Calculated properties

Task: estimate the DFT (PBEsol) result for W2TaN3 (Immm).
Answer: D_calc 16.04 g/cm^3, mean NN distance 2.140 angstrom, unit-cell edge length a 2.792 angstrom, cell length b 4.278 angstrom, c-axis lattice parameter 10.24 angstrom and average of the 6 shortest interatomic distances from the Ta site 2.212 angstrom

Q: What does DFT (PBE) give for CdZnS2 (R3m)?
A: The D_calc is 4.366 g/cm^3, the mean NN distance is 2.408 angstrom, the unit-cell edge length a is 4.008 angstrom, the c-axis lattice parameter is 19.84 angstrom and the average of the 4 shortest interatomic distances from the S site is 2.466 angstrom.

Task: estimate the DFT (PBEsol) result for Hf2VNi (P4/mmm, no. 123).
Answer: D_calc 12.00 g/cm^3, mean NN distance 2.749 angstrom, unit-cell edge length a 3.158 angstrom, c-axis lattice parameter 6.478 angstrom and average of the 8 shortest interatomic distances from the Ni site 2.740 angstrom

Q: What does DFT (PBEsol) give for RuWO5 (I4mm)?
A: The D_calc is 5.153 g/cm^3, the mean NN distance is 1.846 angstrom, the unit-cell edge length a is 5.212 angstrom, the c-axis lattice parameter is 8.657 angstrom and the average of the 5 shortest interatomic distances from the Ru site is 1.885 angstrom.

Task: estimate the DFT (PBEsol) result for ordered MgS0.8Se0.2 (Cm, no. 8).
Answer: D_calc 2.352 g/cm^3, mean NN distance 2.457 angstrom, unit-cell edge length a 13.38 angstrom, cell length b 4.035 angstrom, c-axis lattice parameter 9.884 angstrom and conventional unit-cell parameter β 119.6 °

Q: What does DFT (PBEsol) give for Pb5CdS6 (C2/m, no. 12)?
A: The D_calc is 7.508 g/cm^3, the mean NN distance is 2.817 angstrom, the unit-cell edge length a is 7.146 angstrom, the cell length b is 12.31 angstrom, the c-axis lattice parameter is 7.155 angstrom and the conventional unit-cell parameter β is 109.6 °.

Task: estimate the DFT (PBEsol) result for β-HgS (F-43m) (remark: doubtful).
Answer: D_calc 7.565 g/cm^3
In experiments on HgS (F-43m), the density is 7.73 g/cm³ (cubic, black, 293 K).

Task: estimate the DFT (PBEsol) result for Se (P3_121, no. 152) (under an applied pressure of 4 GPa).
Answer: D_calc 6.062 g/cm^3, mean NN distance 2.466 angstrom and minimum nearest-neighbour distance for Se 2.466 angstrom
In experiments on Se (phase not stated) at ambient pressure, the density is 4.79 g/cm³ (one of several solid forms).

Task: estimate the DFT (PBE) result for Al2AsBi (P-4m2, no. 115).
Answer: D_calc 5.010 g/cm^3, mean NN distance 2.588 angstrom, unit-cell edge length a 4.290 angstrom, c-axis lattice parameter 6.083 angstrom and average of the 4 shortest interatomic distances from the Bi site 2.722 angstrom

Task: estimate the DFT (PBEsol) result for Sn3Si2 (R3m).
Answer: D_calc 4.816 g/cm^3, mean NN distance 2.568 angstrom, unit-cell edge length a 4.312 angstrom, c-axis lattice parameter 52.96 angstrom and average of the 4 shortest interatomic distances from the Sn site 2.684 angstrom

Q: What does DFT (PBEsol) give for ordered Na0.5Li0.5FeSb (P4mm, no. 99)?
A: The D_calc is 5.360 g/cm^3, the mean NN distance is 2.704 angstrom, the unit-cell edge length a is 3.764 angstrom, the c-axis lattice parameter is 8.422 angstrom and the average of the 4 shortest interatomic distances from the Sb site is 2.607 angstrom.

Task: estimate the DFT (PBE) result for ordered Ge0.2Si0.8C (R3m, no. 160).
Answer: D_calc 3.758 g/cm^3, mean NN distance 1.904 angstrom, unit-cell edge length a 3.126 angstrom, c-axis lattice parameter 38.38 angstrom and average of the 4 shortest interatomic distances from the Ge site 1.955 angstrom

Q: What does r2SCAN meta-GGA give for Bi4GaAlSb6 (Pm)?
A: The D_calc is 7.126 g/cm^3, the mean NN distance is 2.837 angstrom, the unit-cell edge length a is 7.686 angstrom, the cell length b is 4.349 angstrom, the c-axis lattice parameter is 11.90 angstrom and the conventional unit-cell parameter β is 103.1 °.

Q: What does DFT (PBEsol) give for K2BaMgP2O8 (P-3m1, no. 164)?
A: The D_calc is 3.900 g/cm^3, the mean NN distance is 1.828 angstrom, the unit-cell edge length a is 5.419 angstrom, the c-axis lattice parameter is 7.195 angstrom and the mean first-shell distance ⟨R⟩ for the K site is 2.578 angstrom.

Q: What does DFT (PBE) give for tetragonal La2CoO4 (I4/mmm, no. 139)?
A: The D_calc is 7.096 g/cm^3, the mean NN distance is 2.150 angstrom, the unit-cell edge length a is 3.823 angstrom, the c-axis lattice parameter is 12.83 angstrom and the average of the 9 shortest interatomic distances from the La site is 2.642 angstrom.

Q: What does r2SCAN meta-GGA give for rock salt InN (Fm-3m, no. 225)?
A: The D_calc is 8.443 g/cm^3, the mean NN distance is 2.331 angstrom, the unit-cell edge length a is 4.662 angstrom and the average of the 6 shortest interatomic distances from the In site is 2.331 angstrom.
In experiments on InN (wurtzite, P63mc), the density is 6810 kg/m³, or 6.81 g/cm³ (300 K).

Q: What does DFT (PBE) give for Mg2Pb (Fm-3m, no. 225) (+1.5% equibiaxial strain in (001))?
A: The D_calc is 5.050 g/cm^3, the mean NN distance is 3.012 angstrom, the shortest bond length from Pb to its first coordination sphere is 3.012 angstrom, the maximum first-shell Pb–neighbour separation r_max is 3.012 angstrom and the out-of-plane strain normal to (001) is -1.211 %.
In the lab, unstrained Mg2Pb (antifluorite, Fm-3m) shows a density of 5.1 g/cm³.

Task: estimate the DFT (PBE) result for Fe3Co2Mn (P-3m1, no. 164).
Answer: D_calc 8.156 g/cm^3, mean NN distance 2.462 angstrom, unit-cell edge length a 4.029 angstrom, c-axis lattice parameter 4.930 angstrom and average of the 8 shortest interatomic distances from the Mn site 2.465 angstrom

Task: estimate the DFT (PBEsol) result for Mg4TeO7 (F-43m, no. 216) (-1.2% equibiaxial strain in (001)).
Answer: D_calc 3.540 g/cm^3, mean NN distance 1.912 angstrom, shortest bond length from Te to its first coordination sphere 1.968 angstrom, maximum first-shell Te–neighbour separation r_max 1.971 angstrom and out-of-plane strain normal to (001) 1.791 %

Task: estimate the DFT (PBE) result for CrAu4 (I4/m) (spins alternating (001) planes).
Answer: D_calc 16.09 g/cm^3 and mean NN distance 2.875 angstrom

Q: What does r2SCAN meta-GGA give for CoPt2RuSi4 (Pm)?
A: The D_calc is 9.963 g/cm^3, the mean NN distance is 2.348 angstrom, the unit-cell edge length a is 5.429 angstrom, the cell length b is 3.318 angstrom, the c-axis lattice parameter is 6.130 angstrom and the conventional unit-cell parameter β is 90.58 °.

Task: estimate the DFT (PBEsol) result for LuAlO3 (R32, no. 155).
Answer: D_calc 7.680 g/cm^3, mean NN distance 1.989 angstrom, unit-cell edge length a 5.218 angstrom, c-axis lattice parameter 13.75 angstrom and average of the 6 shortest interatomic distances from the Lu site 2.190 angstrom
In the lab, LuAlO3 (perovskite, Pnma) shows a density of 8.34 g/cm³ (single crystal).

Task: estimate the DFT (PBEsol) result for NdAuOS (P4/nmm, no. 129).
Answer: D_calc 9.553 g/cm^3, mean NN distance 2.492 angstrom, unit-cell edge length a 3.938 angstrom, c-axis lattice parameter 8.727 angstrom and average of the 8 shortest interatomic distances from the Au site 2.736 angstrom

Q: What does DFT (PBE) give for Ca2SrPBi (P4/mmm, no. 123)?
A: The D_calc is 4.150 g/cm^3, the mean NN distance is 2.953 angstrom, the unit-cell edge length a is 4.343 angstrom, the c-axis lattice parameter is 8.650 angstrom and the average of the 6 shortest interatomic distances from the Ca site is 3.286 angstrom.

Task: estimate the DFT (PBEsol) result for rock salt SrSe (Fm-3m, no. 225) (+1% equibiaxial strain in (001)).
Answer: D_calc 4.574 g/cm^3, mean NN distance 3.089 angstrom, shortest bond length from Sr to its first coordination sphere 3.089 angstrom, maximum first-shell Sr–neighbour separation r_max 3.129 angstrom and out-of-plane strain normal to (001) -0.276 %
In experiments on unstrained SrSe (Fm-3m), the density is 4.544 g/cm³.

Q: What does DFT (PBEsol) give for YCu3S3 (R-3)?
A: The D_calc is 5.294 g/cm^3, the mean NN distance is 2.351 angstrom, the unit-cell edge length a is 6.583 angstrom, the c-axis lattice parameter is 18.84 angstrom and the average of the 4 shortest interatomic distances from the S site is 2.331 angstrom.
In the lab, YCu3S3 (trigonal, P-3) shows a density of 4.7 g/cm³ (pycnometric).

Task: estimate the DFT (PBE) result for PbSi2 (P3m1, no. 156).
Answer: D_calc 5.410 g/cm^3, mean NN distance 2.529 angstrom, unit-cell edge length a 4.228 angstrom, c-axis lattice parameter 10.44 angstrom and average of the 4 shortest interatomic distances from the Pb site 2.655 angstrom

Task: estimate the r2SCAN meta-GGA result for galena (PbS) (Fm-3m, no. 225).
Answer: D_calc 7.455 g/cm^3, mean NN distance 2.987 angstrom, unit-cell edge length a 5.974 angstrom and average of the 6 shortest interatomic distances from the Pb site 2.987 angstrom
In the lab, PbS (Fm-3m) shows a density of 7.6 g/cm³ (rock salt, 300 K) and a = 5.936 Å (galena).

Q: What does DFT (PBE) give for β-Ge3N4 (initialized in the P63 phase)?
A: The D_calc is 5.118 g/cm^3, the mean NN distance is 1.852 angstrom, the unit-cell edge length a is 8.122 angstrom, the c-axis lattice parameter is 3.111 angstrom and the minimum nearest-neighbour distance for Ge is 1.850 angstrom.
In experiments on it, a = 8.038, c = 3.074 Å (β). In experiments on Ge3N4 (rhombohedral, R-3), the density is 5.29 g/cm³ (X-ray).

Q: What does DFT (PBE) give for HfGeSi4N8 (Pm)?
A: The D_calc is 4.705 g/cm^3, the mean NN distance is 1.771 angstrom, the unit-cell edge length a is 7.921 angstrom, the cell length b is 3.031 angstrom, the c-axis lattice parameter is 7.950 angstrom and the conventional unit-cell parameter β is 118.4 °.

Q: What does r2SCAN meta-GGA give for InAgZr2O6 (I-42m, no. 121)?
A: The D_calc is 6.439 g/cm^3, the mean NN distance is 2.160 angstrom, the unit-cell edge length a is 5.605 angstrom, the c-axis lattice parameter is 8.227 angstrom and the average of the 6 shortest interatomic distances from the Zr site is 2.093 angstrom.

Q: What does r2SCAN meta-GGA give for Mg3CdZn2O6 (P3m1, no. 156)?
A: The D_calc is 4.555 g/cm^3, the mean NN distance is 1.980 angstrom, the unit-cell edge length a is 3.275 angstrom, the c-axis lattice parameter is 16.18 angstrom and the average of the 4 shortest interatomic distances from the O site is 2.015 angstrom.